crystal	case	functional	N height above the topmost atoms of the clean surface [Å]	N–Ni nearest-neighbour distance [Å]	Bader charge on N [e]	shift in the total slab moment [Bohr magnetons]
N_i beneath the ferromagnetic Ni(111) surface	2.1 N atoms/nm², most stable site 2.15 to 4.3 Å deep	rev-vdW-DF2	-2.96	1.83	-0.95	-2.6